[r2SCAN] LaYGeSe (R3m), P substituting for Ge, 1 in 7: ΔE_sub = -1.99 eV
[BEEF-vdW] hexagonal ZrMn6AlIn4Sn (P-6m2, no. 187): calculated band gap E_g = 0.00 eV
[r2SCAN] SrPdP (P213): density of electronic states g(E) within roughly 0.4 eV on either side of the Fermi level = 0.372 states/eV per atom
[BEEF-vdW] hexagonal La5Pb3C (P6_3/mcm, no. 193), N replacing C, 1 in 4 (remark: doubtful: it includes the strain energy of another functional's geometry): ΔE_sub = -2.34 eV
[vdW-DF2] HfMnIr2 (Fm-3m), Rh substituting for Ir, 1 in 16: density of electronic states g(E) within roughly 0.4 eV on either side of the Fermi level = 0.505 states/eV per atom, spin polarisation near the Fermi level = -23.17 %, total magnetization of the cell = 38.5 μ_B, highest spin moment of any atom = 3.731 μ_B
[PBEsol] tetragonal Mg2ScZn(100) (I4/mmm, no. 139), 9.0 Å film: density of electronic states g(E) within roughly 0.2 eV on either side of the Fermi level = 0.655 states/eV per atom
[r2SCAN+D3(BJ)-ATM] tetragonal AlBAs2(100) (P-4m2, no. 115), 16.4 Å film: surface energy γ = 0.97 J/m^2
[PBEsol] tetragonal TaPd(110) (P4/mmm, no. 123), 9.8 Å film: density of electronic states g(E) within roughly 0.2 eV on either side of the Fermi level = 0.959 states/eV per atom